Calculated properties

Crystal  Symmetry  System  Functional  Remark  Work function [eV]  observed
Cr₃TiTe₈  R-3m, No. 166  2D sheet, 2 layers  HSE06 hybrid DFT  doubtful: this k-mesh is coarse for a metal  5.53  -
Al  Fm-3m  (001) surface, 8.0 Å film  r2SCAN meta-GGA  -  4.39  work function = 4.41 eV (fcc, (001) face)